Simulation summary

r²SCAN predicts that interstitial H (charge -1; with two electrons trapped on metals) in amorphous In-Ga-Zn-O (In:Ga:Zn = 4:2:3) (remark: not checked against measurements; a learned potential made the glass; with the core hole its sign may differ; most sites may ionize in a larger cell; some sites include a lasting rearrangement of the glass; most sites are probably less stable than at charge +1) has a 1σ spread of the initial-state O 1s core-level shift over 24 defect sites, each averaged over O within 4 Å of the defect excluding hydroxyl O, referenced to the same atoms without the defect of 0.11 eV.